First-principles data

Compound	Space group	Case	Method	Remark	Result
In-Zn-O in the amorphous phase (In:Zn at. ratio 5:1)	-	In atom (bonded to 6 O; 2.78 Å from the defect) at interstitial H (charge +1; as a hydroxyl; nearest metals Zn at 2.4 Å, In at 2.6 Å, In at 2.7 Å, In at 2.8 Å and Zn at 2.8 Å)	HSE06 on r²SCAN geometries	such values missed their lab check, which had only other elements; a learned potential made the glass	quadrupole coupling C_Q of ¹¹⁵In -266 MHz
bimolecular gas-phase insertion step SiHCl + GeCl₄ → GeCl₃SiHCl₂	-	-	PW6B95-D3(BJ)//ωB97X-D3(BJ)	the same calculation in ωB97M-V missed its lab check on activation energies	activation enthalpy at 298 K (from separated reactants, singlet path) -7.5 kJ/mol
zincblende CdTe	F4̄3m	interstitial phosphorus atom (Pᵢ), each chemical potential set to the energy per atom of the pure element	DFT-HSE06	a lower state may be missing; not checked against measurements	formation energy with Fermi level in mid gap 2.74 eV; most stable charge with Fermi level in mid gap 1 e; formation energy with Fermi level at valence band top (charge +3) 1.94 eV; formation energy with Fermi level at valence band top (charge +1) 1.95 eV; formation energy with Fermi level at valence band top (charge 0) 2.86 eV; formation energy with Fermi level at valence band top (charge -1) 3.96 eV
bare, unpassivated (101) surface of the anatase polymorph of TiO₂	-	O atom (bonded to H and O; donating an H bond to O) of intact adsorbed H2O2, θ = 0.86 nm⁻²	r²SCAN ΔSCF on r²SCAN+rVV10 geometries	not checked against measurements; less sure, as electrons probably drifted into a level that the hole pulls down	core-level O 1s binding-energy shift (relative to O bonded to H and O in gaseous H2O2) -1.85 eV; final-state (screening) part of the O 1s shift (relative to O bonded to H and O in gaseous H2O2) -2.25 eV
bare (111)-oriented Ir	-	band of the symmetric Ir-Si stretch of SiH2 bonded to three Ir (mixed with the rock of SiH2 bonded to three Ir; bend of IrH bonded to 9 Ir and Si; one mode per cell) at the reacting site before the step SiH3* → SiH2* + H* (earlier: SiH4 dissociates at its bond to H), supercell cross-section 1.0 nm²	rev-vdW-DF2	such values missed their lab check in r2SCAN+rVV10; one H had left the Si atom beforehand, which the equation doesn't show	harmonic wavenumber 317 cm-1
polar orthorhombic (space group No. 29) ZrO₂ co-substituted with La (6.25% of cation sites) and Sc (6.25% of cation sites) plus compensating O-site vacancies (3.12% of O sites)	-	0 GPa, Zr₂₈La₂Sc₂O₆₂ quasirandom supercell, single configuration	DFT-r2SCAN	a more distorted form of the stress-free polar phase is lower	mean static permittivity (at fixed strain) 26.9; static permittivity along the long axis a (at fixed strain) 22.8; static permittivity along b (at fixed strain) 27.0; static permittivity along the polar axis c (at fixed strain) 31.0
F-terminated α-Al₂O₃(0001) (10.2 F/nm²)	-	ligand transfer F* + SiCl(CH3)3 → Cl* + SiF(CH3)3, which hands Cl to a top Al atom (originally bonded to 2 O and 2 F), 1.37 nm^2 surface supercell	RPBE//r²SCAN+rVV10	r2SCAN+rVV10 missed its lab check on barriers; a more strongly bound state lies off this path; the starting site has a lower form	overall barrier (largest rise from any state to a later one, desorption included) 0.64 eV
α-AlF₃ (112̄0)	-	ligand transfer F* + Sn(acac)2 → acac* + SnF(acac), which hands acac to a top Al atom (originally bonded to 5 F), 1.39 nm^2 surface supercell	r²SCAN+rVV10	not checked against measurements	energy of the most strongly bound state found (relative to the separated reactants) -3.99 eV; reaction energy (from the most strongly bound state found to the separated products) 2.25 eV